Simulation summary

Q: What does PBEsol on HSE06 geometries give for Ge on Si's site next to interstitial C in diamond cubic Si [Fd-3m] (charge -1, spin 1/2, about Cs symmetry, nucleus: Si with 1 C at 1.80 Å, 2 Si at 2.32 Å and 1 Ge at 2.47 Å, 3.02 Å from the atom with the most spin)?
A: The spin-up minus spin-down electron count in the atom's Voronoi cell is 0.015 electrons.

Q: What does r2SCAN on HSE06 geometries give for interstitial Co in monoclinic HfO2 [P21/c] (charge +2, spin 1/2, about Ci symmetry, nucleus: Hf with 7 O at 2.02 to 2.27 Å, 4.69 Å from the atom with the most spin, mean of 2 alike)?
A: The spin-up minus spin-down electron count in the atom's Voronoi cell is 0.003 electrons.

Task: estimate the r2SCAN on HSE06 geometries result for Si on N's site in β-Si3N4 [P63/m] (charge +2, spin 1/2, on the N site with 3 Si at a mean 1.73 Å, about C1 symmetry, nucleus: Si with 3 N at 1.68 to 1.70 Å and 1 Si at 2.33 Å, 2.33 Å from the atom with the most spin).
Answer: spin-up minus spin-down electron count in the atom's Voronoi cell 0.147 electrons

Q: What does r2SCAN on HSE06 geometries give for a vacancy–O defect pair (Va_Si–O_i) in 4H-carborundum (4H polytype, charge +1, spin 1/2, on the hexagonal site of Si, about Cs symmetry, nucleus: Si with 4 C at 1.87 to 1.98 Å, 3.15 Å from the atom with the most spin) (remark: a lower, rearranged state exists)?
A: The spin-up minus spin-down electron count in the atom's Voronoi cell is 0.001 electrons.

Task: estimate the r2SCAN on HSE06 geometries result for Fe at the Si position (FeSi) in α-quartz silicon dioxide (charge 0, spin 2, about C2 symmetry, nucleus: Si with 4 O at 1.61 to 1.62 Å, 3.13 Å from the atom with the most spin, mean of 2 alike).
Answer: spin-up minus spin-down electron count in the atom's Voronoi cell 0.013 electrons

Q: What does hybrid DFT (HSE06) give for a vacant Ga site (VGa) in gallium(III) arsenide (charge -1, spin 1, about C3v symmetry, nucleus: Ga with 4 As at 2.43 to 2.48 Å, 4.58 Å from the atom with the most spin, mean of 3 alike) (remark: probably depends on the cell's size)?
A: The spin-up minus spin-down electron count in the atom's Voronoi cell is 0.006 electrons, the s-projected spin magnetization within the atom's PAW sphere is 0.001 electrons, the site-projected net spin of p character (PAW sphere) is 0.006 electrons and the d-orbital spin population in the atom's PAW sphere is 0.001 electrons.

Q: What does PBEsol on HSE06 geometries give for a F–vacancy defect pair (FO–VSi) in sinoite (disilicon dinitride oxide) (charge -1, spin 1, about C1 symmetry, nucleus: Si with 1 O at 1.62 Å and 3 N at 1.69 to 1.74 Å, 3.41 Å from the atom with the most spin)?
A: The spin-up minus spin-down electron count in the atom's Voronoi cell is 0.004 electrons.